DFT results

Within harmonic transition-state theory on optB88-vdW//rev-vdW-DF2, loss of an H atom from surface-bound Mo((CH<sub>3</sub>)<sub>3</sub>CN)2(N(CH<sub>3</sub>)<sub>2</sub>)2, leaving Mo((CH<sub>3</sub>)<sub>3</sub>CN)2(CH<sub>3</sub>NCH<sub>2</sub>)(N(CH<sub>3</sub>)<sub>2</sub>)* and H* on Mo(110) with a 14.3 Si/nm² precoverage (slab cell with a surface area of 1.75 nm²) (remark: the same calculation in rev-vdW-DF2 missed its lab check on clean surfaces' barriers; an adsorbed state may be short-lived) is found to have a 200 °C forward rate constant, log10(k/s⁻¹) of -4.5, a 300 °C forward rate constant, log10(k/s⁻¹) of -1.4 and a 400 °C forward rate constant, log10(k/s⁻¹) of 0.8.
The recoil ejection of Zn from the surface of rearranged form of amorphous InGaZnO4 with OH, then modified (OH replaced by Cl: 3.4 per nm²) (kick along the outward normal to the Zn atom, which has 3 Zn-O and 1 Zn-Cl bonds to the surface and lies 1.79 Å below the highest atom, 1.16 nm² cell at 0 K) was studied in r²SCAN+rVV10 on r²SCAN geometries (remark: not checked against measurements; a learned potential made the glass), where its energy to remove a neutral Zn atom to infinity without relaxation equals 7.89 eV.
The band of the S-H stretch of hydrogen-bonded SH2 bonded to Zn (the lower in wavenumber of 2 such; one mode per cell) at the reacting site after the step S-H* + SiMe3(NMe2) → S-SiMe3* + HNMe2 on zinc-blende ZnS(110), with one H2S for each top Zn, a third of them split into SH and H (1.2 nm² cell) was studied in r²SCAN+rVV10 (remark: the product may have lower forms; rough for a hydrogen-bonded group), where its anharmonic vibrational frequency in the Morse approximation equals 1570 cm-1.
The recoil ejection of H from the surface of initially clean Cu(111) with 27.3 H atoms added per nm² (single trajectory, topmost H bonded to 3 Cu atoms of the slab and given 2.684 eV of kinetic energy along the outward normal, 0.66 nm² supercell, T = 0 K) was studied in r²SCAN molecular dynamics (remark: may be off, as the trajectory didn't conserve energy well), where its instantaneous E<sub>k</sub> of H in the surface-normal direction at 2.45 fs equals 2.16 eV, its instantaneous E<sub>k</sub> of H in the surface-normal direction at 5.42 fs equals 1.16 eV, its instantaneous E<sub>k</sub> of H in the surface-normal direction at 9.63 fs equals 0.54 eV, its instantaneous E<sub>k</sub> of H in the surface-normal direction at 15.15 fs equals 0.32 eV and its instantaneous E<sub>k</sub> of H in the surface-normal direction at 21.57 fs equals 0.23 eV.
A surface O atom (bonded to 2 Hf, and to Si of the adsorbate; 0.2 Å above the adsorbate-free surface's top heavy atom) beside the adsorbed product of the step SiCl4 → SiCl3* + Cl* on bare, unpassivated (-111) surface of the monoclinic polymorph of HfO<sub>2</sub> (adsorption density 0.76 nm⁻²) was studied in HSE06 ΔSCF on r²SCAN+rVV10 geometries (remark: its lab check passed, but had no case like this; the product may have lower forms), where its O 1s binding energy (referenced to the vacuum level of the adsorbate-free surface, calibrated to one measured line) equals 536.93 eV and its oxygen 1s core-electron binding energy shift (ΔCEBE) from the same level in the substrate equals 1.45 eV.
A Ge atom (bonded to 1 Si at 2.50 Å and 2 Ge at 2.54 to 2.56 Å; 0.0 Å from the defect's centre; 0.1 Å into the Si0.25Ge0.75 from the interface) at a Ge dangling bond (backed by two Ge and one Si) (charge -1; 0.1 Å into the Si0.25Ge0.75 from the interface) in a stack of relaxed-Si<sub>0.25</sub>Ge<sub>0.75</sub>(001)/SiO<sub>2</sub> heterostructure was studied in PBEsol ΔSCF on HSE06 geometries (remark: atoms' shifts narrowly missed their lab check; one small model of the interface; the alloy is an ordered stand-in), where its ΔBE (Ge 2p, same atom, with defect minus without) equals -1.18 eV, its Ge 2p core-level shift in the initial-state approximation, with respect to the same atom in the absence of the defect equals -1.15 eV and its final-state relaxation contribution to the Ge 2p BE shift vs. the same atom with no defect equals -0.03 eV.
The reaction Nb-O + HBr → Nb-Br + H-O of one molecule with one Nb-O bond in amorphous Nb2O5 (at one 1.94 Å bond picked as typical, with the attacked Nb bonded to 7 O, and the leaving O to 2 Nb at an angle of 166° to the bond, at the transition state) was studied in r²SCAN+rVV10 (remark: a learned potential made the glass; the attacked bond doesn't fully break), where its q<sub>Bader</sub>(attacked Nb) equals 2.80 e, its QTAIM charge of the leaving O atom equals -1.11 e, its Bader charge of the bromine from the molecule equals -0.13 e and its Bader charge on the transferred H atom equals 0.23 e.
The band of the O-H stretch of hydrogen-bonded OH bonded to Si (the lower in wavenumber of 2 such; one mode per cell) at the reacting site after the step O-H* + SiMe3(NMe2) → O-SiMe3* + HNMe2 on α-quartz SiO<sub>2</sub>(0001) covered with geminal silanols at a density of 9.7 nm⁻² (1.4 nm² per periodic cell) was studied in PBEsol (remark: such values missed their lab check in r2SCAN+rVV10; the product may have lower forms), where its harmonic frequency ω equals 3008 cm-1.
Within ωB97M-V//ωB97X-D3(BJ), the gas-phase proton-transfer reaction InCl<sub>2</sub>I + HI → InClI<sub>2</sub> + HCl is found to have an Eckart κ(T) for the highest transition state at T = 100 °C of 1, an Eckart κ(T) for the highest transition state at T = 200 °C of 1, an Eckart κ(T) for the highest transition state at T = 300 °C of 1 and an Eckart κ(T) for the highest transition state at T = 400 °C of 1.
A pair made of substitutional germanium on the yttrium site and hydrogen in an interstitial position (Ge<sub>Y</sub>–H<sub>i</sub>) in cubic Y<sub>2</sub>O<sub>3</sub> (space group Ia-3, #206) (charge +2, C1 symmetry, atom: the defect's H, with 1 O and 3 Y as neighbours) was studied in r²SCAN, where its single-atom spring constant k<sub>max</sub> along the stiffest direction with all other atoms clamped equals 38.2 eV/Å², its intermediate principal value of the onsite force-constant tensor Φ<sub>ii</sub> (all other atoms clamped) equals 3.22 eV/Å², its on-site force constant along the softest direction (all other atoms fixed) equals 2.81 eV/Å² and its ΔZPE (H − D, harmonic approximation) equals 89 meV.
An O atom (bonded to 1 In, 2 Ga and 1 Zn at 1.89 to 2.20 Å) in amorphous In-Ga-Zn oxide (In:Ga:Zn = 1:4:1) (defect-free, quenched sample 3) was studied in LAK on r²SCAN geometries (remark: such values missed their lab check; a learned potential made the glass), where its C_Q (e²qQ/h) of ¹⁷O equals 2.09 MHz.
An O atom (neighbours Ga at 1.89 Å (which has 4 O), Zn at 1.97 Å (4 O), Zn at 2.01 Å (4 O), In at 2.25 Å (6 O); 3.89 Å from the defect) at an O vacancy (charge +2; the missing O was bonded to 1 In, 1 Ga and 1 Zn; nearest metals Zn at 2.7 Å, Zn at 2.7 Å, Ga at 2.8 Å, In at 3.1 Å and Ga at 3.6 Å) in amorphous phase of In-Ga-Zn-O with 2:1:2 cation stoichiometry (smeared by 1 eV, energy axis anchored to the peak position measured for ZnO) was studied in r²SCAN with a full core hole (remark: such values missed their lab check; a learned potential made the glass; includes a lasting rearrangement of the glass), where its onset energy of the oxygen K-edge NEXAFS spectrum at the 0.25 Mb level equals 532.44 eV, its center of mass of the O K-edge XAS spectrum between 528 and 548 eV equals 538.41 eV, its O K-edge XAS peak position (1st of 2 peaks) equals 535.2 eV and its O K-edge absorption peak energy (2nd of 2 peaks) equals 539.2 eV.
A Ga atom (bonded to 4 O; 3.84 Å from the defect) at an O vacancy (charge +2; the missing O was bonded to 4 In; nearest metals In at 2.3 Å, In at 2.4 Å, In at 2.5 Å, In at 2.6 Å and Ga at 3.5 Å) in amorphous In-Ga-Zn oxide (In:Ga:Zn = 3:1:2) was studied in r²SCAN (remark: not checked against measurements; a learned potential made the glass; without the cell's charged background, about 0.2 eV higher per unit of positive charge; with the core hole its sign may differ), where its initial-state Ga 1s binding energy relative to the average for gallium in the defect-free film equals 0.09 eV and its Ga 1s binding energy shift without final-state effects, relative to the same atom in the absence of the defect equals 0.29 eV.
the gas-phase insertion pathway from WOF<sub>4</sub> + SiHCl to WO(SiHClF)F<sub>3</sub> was studied in ωB97X-D3(BJ), where its Hirshfeld charge of the tungsten atom in the product equals 0.80 e and its Hirshfeld charge of the silicon atom in the product equals 0.33 e.
Within r²SCAN, Ir at the coincidence interface of Cu(111) with bcc Ta(110) (one solute atom per 0.78 nm², matched at 14:10 surface cells, rotated by 10.2°, Ta strained by 3.1% and -2.7%) (remark: not checked against measurements; an idealized interface, with no sites tried inside the Ta; the conductor would break within itself first) is found to have a fracture-surface segregation energy of a solute in Cu, from a bulk substitutional site to the Cu fracture surface, negative if bound of 0.16 eV.
one W atom on free-standing monolayer 1H-MoS<sub>2</sub> with one S vacancy in the top face, under 6% biaxial tensile strain was studied in r²SCAN+rVV10 (remark: not checked against measurements; assumes that the spin changes freely), where its energy barrier for penetration through the sheet from above, measured from the landing site equals 1.09 eV and its through-sheet diffusion barrier from below, starting at the landing site equals 1.09 eV.
Substitutional beryllium on the indium site (Be<sub>In</sub>) in tetragonal InAlP<sub>2</sub> (space group P-4m2, #115) was studied in r²SCAN with HSE06 band edges (remark: this method missed its lab check), where its most positive stable charge equals 0.00 e and its lowest stable net charge equals -1 e.
Zn on Ga's site next to Zn on Ga's site in β-Ga2O3 (space group C2/m) (in its lowest form at each charge) was studied in HSE06 (remark: not checked against measurements), where its lowest principal elastic dipole moment at charge 0 (positive sign: defect expands the lattice) equals 3.0 eV, its intermediate eigenvalue of the elastic dipole tensor in charge state 0 (positive for lattice expansion) equals 8.3 eV and its largest principal value of the elastic dipole tensor in charge state 0 (positive for lattice expansion) equals 15.7 eV.
Within rev-vdW-DF2 with HSE06 band edges, substitutional titanium on the aluminum site (Ti<sub>Al</sub>) in cubic InAl<sub>3</sub>P<sub>4</sub> (space group P-43m, #215) (chemically ordered alloy, elemental reservoirs (Δμ<sub>i</sub> = 0 for all species)) (remark: not checked against measurements) is found to have a formation energy with the Fermi level at midgap of 0.91 eV and a stable charge state q at midgap E<sub>F</sub> of 1 e.
An In atom (bonded to 6 O at 2.09 to 2.37 Å) in amorphous In-Ga-Zn oxide (In:Ga:Zn = 3:2:1) (defect-free, quenched sample 8) was studied in LAK on r²SCAN geometries (remark: such values missed their lab check, which had only other elements; a learned potential made the glass), where its ¹¹⁵In NQCC (C_Q) equals -132 MHz.
Within rev-vdW-DF2, atomic P on the N-terminated ε-TaN(10-11) surface (1.2 P atoms/nm², most stable site) is found to have a P vib. freq. (fixed host, min. of 3 modes) of 164 cm-1, a second lowest of the three P normal-mode frequencies in a rigid host of 212 cm-1 and a highest of the three P normal-mode frequencies in a rigid host of 327 cm-1.
An O atom (bonded to 3 In and 1 Zn; 3.73 Å from the defect) at interstitial H (charge -1; as a hydroxyl; nearest metals In at 2.5 Å, In at 2.7 Å, In at 2.8 Å, In at 2.8 Å and In at 3.1 Å) in amorphous oxide of In and Zn in the atomic ratio 1:1 was studied in r²SCAN (remark: such values missed their lab check; a learned potential made the glass; it may ionize in a larger cell; metals trap two of the electrons, and in HSE06 such forms are almost never as stable as charge +1), where its C_Q (e²qQ/h) of ¹⁷O equals 2.45 MHz and its EFG tensor asymmetry equals 0.50.
Sn_6 cluster on the clean GaAs(110) surface (unreacted adsorbed state) was studied in rev-vdW-DF2 (remark: the same calculation in r2SCAN+rVV10 missed its lab check; the flat form isn't level), where its energy change on going from the flat-lying to the heaped or upright form equals 0.37 eV.
Within rev-vdW-DF2//r²SCAN+rVV10, the reaction N2H4(g) + C2H5* → N2H3* + C2H6(g) (exchange with a surface group; the molecule's H atom bonds to the surface group's C atom, and the rest of the molecule stays on the surface) at a surface Ga atom on otherwise unpassivated GaN(11-20) surface (with an H-terminated N neighbour, 1.14 nm² supercell) (remark: not checked against measurements) is found to have an activation barrier from the adsorbed state of 1.61 eV, an apparent barrier referenced to separated reactants of -0.32 eV and a reverse barrier height with respect to the products in their adsorbed state of 0.52 eV.
Within HISS, hydrogen in an interstitial position (H<sub>i</sub>) in cubic ZnTe (space group F-43m, #216) (total magnetic moment 0 μB for q = +1 and 1 μB for q = 0) (remark: one charge is never the lowest (negative U); such barriers missed their lab check, and real ones can be far lower) is found to have a Marcus activation energy for electron capture by the defect in charge state +1 of 0.00 eV, a classical hole-capture energy barrier from the crossing of the configuration-coordinate curves, initial charge 0 of 0.86 eV and a hole capture barrier from Marcus theory (initial charge state 0) of 0.30 eV.
Within r²SCAN+rVV10, the short-circuited VN(111)/wz-Al<sub>0.86</sub>B<sub>0.14</sub>N(0001)/VN(111) heterostructure with each electrode terminated by its N plane (8 cation planes thick, ordered alloy with zigzag chains of the rarer cation, rock-salt VN strained to fit the film, single domain, at the interface that the polarization points away from) (remark: not checked against measurements; an electrode reconstructed; an interface reacted) is found to have an interfacial Al–V contact density (Al in the film, V in the electrode) of 14.3 per nm², a shortest contact distance between film Al and electrode V atoms of 2.85 angstrom and an average Al(film)–V(electrode) contact distance of 3.08 angstrom.
Within HSE06-D3(BJ)//r²SCAN+rVV10, the ligand transfer O* + PCl3 → O-PCl2* + Cl*, which hands Cl to a top Ti atom (originally bonded to 5 O) on clean TiO<sub>2</sub>(110) (rutile) (1.15 nm² slab cell) (remark: not checked against measurements; sensitive to the slab's thickness) is found to have a reaction energy ΔE = E(product) − E(separated reactants), most favorable site found of -2.26 eV.
the reaction NH<sub>3</sub>* + Br* → NH<sub>2</sub>* + HBr* on the W(110) surface was studied in rev-vdW-DF2 (remark: a lower path, on which other bonds change too, may exist), where its d<sub>TS</sub>(N-H), breaking bond equals 1.83 angstrom, its hydrogen-bromine distance in the activated complex (bond being formed) equals 1.58 angstrom, its magnitude of the imaginary vibrational wavenumber at the saddle point, slab kept rigid equals 170 cm-1, its net charge on the adsorbate at the saddle point (Bader partitioning) equals -0.55 e and its E<sub>ZPE</sub>(TS) − E<sub>ZPE</sub>(IS) equals -0.20 eV.
Within HSE06-D3(BJ)//r²SCAN+rVV10, the reaction Si-H* + Sb(OEt)3 → Si-Sb(OEt)2* + EtOH (ligand exchange on a hydrogen-ended surface) on 2×1-reconstructed Si(100) with each dimer atom terminated by one H (in-plane supercell area 1.18 nm²) (remark: not checked against measurements) is found to have an activation barrier from the adsorbed state of 0.84 eV, an apparent barrier referenced to separated reactants of 0.02 eV and a reverse barrier height with respect to the products in their adsorbed state of 0.18 eV.
Within ωB97M-V/SMD//B3LYP-D4, the fourth intermediate in the aqueous cleavage of the Si-N bond of Si(NH2)(OH)2-NH2 (a cluster model of silicon nitride) by OH⁻ (3 further explicit waters, etchant at 1 mol/L, associative path; at this point: adduct) is found to have a Wiberg bond index (WBI) for the Si-N bond to the departing group of 0.29.
An N atom (bonded to 2 Al at 1.83 to 1.84 Å and 2 Ga at 1.91 to 2.20 Å; 2.5 Å from the defect's centre; 1.5 Å into the Al0.25Ga0.75N from the interface at the N face (000-1) of Al0.25Ga0.75N) at an N vacancy (charge -1; 3.3 Å into the Al0.25Ga0.75N from the interface at the N face (000-1) of Al0.25Ga0.75N) in a stack of Si<sub>3</sub>N<sub>4</sub> on polar Al<sub>0.25</sub>Ga<sub>0.75</sub>N surfaces was studied in PBEsol ΔSCF on HSE06 geometries (remark: atoms' shifts narrowly missed their lab check; one small model of the interface), where its N 1s BE shift (reference: mean line position inside defect-free Al<sub>0.25</sub>Ga<sub>0.75</sub>N) equals -1.30 eV, its N 1s binding energy shift due to initial-state effects, relative to the line averaged over the Al<sub>0.25</sub>Ga<sub>0.75</sub>N interior before the defect is introduced equals -1.25 eV and its final-state contribution to the N 1s binding-energy shift relative to the mean line inside defect-free Al<sub>0.25</sub>Ga<sub>0.75</sub>N equals -0.05 eV.
Within B3LYP-D4/C-PCM, the second transition state (TS2) for breaking the Si-N bond of the Si3N4 model cluster Si(NH<sub>2</sub>)F<sub>2</sub>-N(SiH<sub>3</sub>)<sub>2</sub> with H<sub>2</sub>PO<sub>4</sub>⁻(aq) (3 further explicit waters, etchant at 1 mol/L, associative path; at this point: 2 H transfers) is found to have a Si-N bond distance (bond to the leaving group) of 1.743 angstrom and a modulus of the imaginary frequency ω<sub>i</sub> of 963 cm-1.